DFT results

* tetragonal Co₂Pd₉Pt [P4/mmm]: r2SCAN meta-GGA theoretical E_g 0.00 eV
* CeBi2MnO6 [R3]: HSE06 hybrid DFT theoretical E_g 2.56 eV
* trigonal Lu₂O₂Se [P3̄m1]: HSE06 hybrid DFT theoretical E_g 3.03 eV
* monoclinic Rb₂GeO₂Se [C2/m]: HSE06 hybrid DFT theoretical E_g 3.70 eV